Calculated properties

Formula	Space group	Case	Functional	Remark	Workfunction [eV]
trigonal Rh₂Ir₇	#162	(11-20) surface plane, 9.4 Å thick layer	PBEsol	-	5.34
RuNb₈	-	(101)-oriented slab, ~9 Å thick ({310} of the parent cubic lattice), outermost Nb replaced by Hf	PBEsol	-	3.49
Al₄NiSc₂Si₂	-	(001)-oriented slab, ~9 Å thick, indexed on the ordered crystal's axes, outermost Sc replaced by Mg	LDA	doubtful	3.50
tetragonal SnGa₂In	#129	(1 0 0) surface plane, 4.9 Å thick layer	r2SCAN	-	4.38
IrCo2Al	-	(110) film, about 7 Å thick, with Ag for the outermost Al	LDA	-	4.98
tetragonal Al₃CuRu₂	#123	(1 1 0) surface plane, 8.6 Å thick layer	r2SCAN+SOC	-	4.77
tetragonal InCu₃Se₄	#121	(1 0 0) surface plane, 8.4 Å thick layer	r2SCAN+D4	-	5.17
tetragonal SnPd₂La₂	#127	(1 0 0) surface plane, 7.8 Å thick layer	r2SCAN+SOC	-	2.62
Au3Sn2Sb	C2/c	(100) surface, 10.2 Å film	HSE06	-	4.32
rhombohedral Ni₃Ba	#166	(11-20) surface plane, 8.1 Å thick layer	PBEsol	-	3.21
monoclinic WP₄	#15	(0 0 1) surface plane, 10.9 Å thick layer	HSE06	-	5.04
tetragonal NiFe₂Mn	#99	(1 1 0) surface plane, 3.4 Å thick layer	PBEsol	-	4.60
rhombohedral AlAuSr₂	#160	(11-20) surface plane, 9.0 Å thick layer	HSE06	-	2.95
orthorhombic MoTi	#59	(0 1 0) surface plane, 6.7 Å thick layer	BLYP	-	3.68
orthorhombic PdSr₃Ba₂	#71	(1 0 0) surface plane, 8.8 Å thick layer	r2SCAN+rVV10	-	2.51
Y4CN	Imma	(110) surface, 5.0 Å film	PBEsol	-	2.73